DFT results

We ran r²SCAN on PrEuCuS3 (No. 62) and found that its highest spin magnetic moment μ_spin in any atom-centered sphere with the praseodymium 4f moments left out is 6.80 μB and its energy of the lowest competing magnetic order relative to the lowest altermagnetic order is -1.3 meV per magnetic atom.